{"formula": "Fd-3m germanium host with magnesium impurities at 3.12% occupancy of the Ge site (1.4×10²¹ cm⁻³)", "case": "regularly spaced neutral dopants, constrained to the pristine r2SCAN cell, no SO coupling, CBM assigned to the L point", "xc": "r2SCAN meta-GGA", "remark": "not checked against measurements", "root-mean-square matrix element for hole scattering by dopants, multiplied by the cell volume, at wavevector transfer 0.78 Å⁻¹ and 0.40 eV from the band edge [eV Å³]": 180}